First-principles data

DFT (PBE) predicts that the Co-Cu-Al compound CoCu$_3$Al$_3$ (Imm2) (+1.5% biaxial strain in the (100) plane) has a density of states within about 0.2 eV of the Fermi level of 0.386 states/eV per atom. PET-OMat-S (machine-learned potential) gives 3R-copper aluminum oxide (+0.8% biaxial strain in the (0001) plane) an energy relative to the unstrained cell of 1.281 meV/atom and a mean in-plane stress, positive in tension of 2.460 GPa. DFT (PBE) gives ZrTi9Ge6 (Amm2) a volume of 16.7 Å³/atom. PET-OMAD-S (machine-learned potential) predicts that Cr$_2$MoO$_9$ (chromium molybdenum oxide) (Cmmm) (remark: without LO-TO splitting) has a highest zone-center phonon of 828 cm-1.